DFT results

TiTa<sub>2</sub>VC<sub>2</sub> (space group Pm, #6) by r²SCAN -> average distance between Ta and its 3 nearest neighbours 2.161 Å